{"compound": "Sb4 Se1 Te5", "space_group": "R3m", "system": "P_Se defect, 1-in-4 replacement", "method": "r2SCAN+D3(BJ)", "theoretical widest gap near the Fermi level [eV]": 0.309, "theoretical gap between filled and empty levels [eV]": 0.000}
{"compound": "Al1 Li1 Se4 Sn1", "space_group": "Imma", "method": "GGA-PBEsol", "median energy of the optical transitions [eV]": 4.404}
{"compound": "Mn1 S1", "space_group": "I-4m2", "system": "In_Mn defect, 1-in-16 replacement", "method": "r2SCAN+rVV10", "net spin moment of the cell [μB]": 4, "largest spin moment on one atom [μB]": 4.251}
{"compound": "La5 Ru1 Te4", "space_group": "I4/m", "system": "(001)-oriented surface, film thickness 12.8 Å", "method": "r2SCAN+SOC", "density of states within about 0.2 eV of the Fermi level [states/eV per atom]": 0.595}
{"compound": "Al5 As4 Ga3 P4", "space_group": "P1", "method": "PET-OMat-S (machine-learned potential)", "transverse speed of sound in a polycrystal [km/s]": 2.252, "elastic Debye temperature [K]": 289.3}
{"compound": "Cd1 Hg3 S2 Te2", "space_group": "R3m", "method": "r²SCAN", "lattice constant a [Å]": 4.417, "lattice constant c [Å]": 43.37}
{"compound": "MoPt2Cu", "space_group": "P4/mmm", "system": "Re substituting for Mo, 1 in 8", "method": "rVV10", "remark": "doubtful: it includes the strain energy of another functional's geometry", "substitution energy [eV]": 0.44}
{"compound": "Nb5S2", "space_group": "P-1", "system": "neutral S vacancy, 28-atom cell, Nb-rich", "method": "PET-MAD-S 1.6 (machine-learned potential)", "defect formation energy [eV]": 1.08}
{"compound": "2H-ScCuO2", "space_group": "P63/mmc", "system": "Cr_Sc defect, Cr doping level: 12.5%", "method": "TASK", "net spin moment of the cell [μB]": 2.999, "largest spin moment on one atom [μB]": 3.116}
{"compound": "Ga1 Na1 O2", "space_group": "Pna21", "system": "(010)-oriented surface, film thickness 3.6 Å", "method": "GGA-PBEsol", "ionization potential [eV]": 5.41}
{"compound": "Ag1 Sn2", "space_group": "I4/mmm", "system": "Pb_Sn defect, 1-in-18 replacement", "method": "AM05", "remark": "doubtful: it includes the strain energy of another functional's geometry", "substitution energy [eV]": 0.09}
{"compound": "Al1 Ga5 Sb6", "space_group": "Pmm2", "system": "Pb_Al defect, 1-in-4 replacement", "method": "r²SCAN", "remark": "doubtful", "substitution energy [eV]": 1.30}
{"compound": "In3 Ni1 Pd1", "space_group": "P-3m1", "method": "LDA", "remark": "doubtful: it includes the strain energy of another functional's geometry", "energy of formation [eV per atom]": -0.32}
{"compound": "Lu2 S2 Te1", "space_group": "Immm", "method": "PET-OMat-S (machine-learned potential)", "remark": "without LO-TO splitting", "top optical phonon [cm⁻¹]": 308}
{"compound": "Co1 Ni2 Sr1", "space_group": "R-3m", "system": "(11-20)-oriented surface, film thickness 8.0 Å", "method": "PBEsol+DMFT", "largest lasting moment of a d shell in the paramagnet [μB]": 1.579, "largest instantaneous moment of a d shell [μB]": 1.801}
{"compound": "Bi1 La1 O6 Pb1 Sn1", "space_group": "R3", "method": "r²SCAN", "shear modulus (Hill average) [GPa]": 28.24, "Young's modulus (Hill average) [GPa]": 76.24, "elastic constant C11 [GPa]": 189.0, "elastic constant C12 [GPa]": 130.9, "elastic constant C13 [GPa]": 53.62, "elastic constant C33 [GPa]": 68.83}